DFT results

The reaction Hf-O-H* + Ti(OMe)4 → Hf-O-Ti(OMe)3* + MeOH (next cycle's ligand exchange; following O-H* + HfCl4 → O-HfCl3* + HCl and then O-HfCl3* + H2O → O-HfCl2(OH)* + HCl and then O-HfCl2(OH)* + H2O → O-HfCl(OH)2* + HCl and then O-HfCl(OH)2* + H2O → O-Hf(OH)3* + HCl; the grafted Hf is bonded to one O and one OH of the surface) on hydroxylated α-cristobalite SiO₂(101) with 4.9 single silanols per nm² (periodic surface cell, 1.63 nm²) was studied in rev-vdW-DF2//r2SCAN+rVV10 (remark: not checked against measurements), where its E_ads before reaction (negative = bound) equals -1.87 eV, its reaction energy from separated reactants to separated products equals -0.73 eV, its reaction energy from separated reactants to adsorbed products, before desorption equals -1.74 eV and its energy of desorption of the gaseous product equals 1.00 eV. Within r2SCAN+rVV10, the etch step (*Ge)(*Si)(*SiF)SiF + HF(g) → (*Ge)(*Si)SiF2 + *SiHF (HF breaking the Si-Si dimer bond; Ge in place of one of the site's Si neighbours) on Si(100)-(2×1) passivated with one F per dimer atom (two per dimer) (1.18 nm^2 surface supercell) (remark: not checked against measurements) is found to have an E_ads before reaction (negative = bound) of -0.42 eV and a reaction energy from the separated reactants to the product of -1.70 eV. Within RPBE//r2SCAN+rVV10, the etch step (*Si)2(*SiH)GeH + H2O2(g) → (*Si)(*SiH)GeH(OH) + *Si(OH) (H2O2 breaking the Ge-Si back bond) on H-terminated Si₀.₅Ge₀.₅(100)-(2×1) surface with one H per dimer atom (four-coordinate germanium site, initial bond distances 1.54 Å to hydrogen and 2.40, 2.41 and 2.44 Å to silicon, 1.22 nm² cell) (remark: not checked against measurements; one random arrangement of the alloy) is found to have an E_ads before reaction (negative = bound) of 0.13 eV and a reaction energy from the separated reactants to the product of -2.69 eV.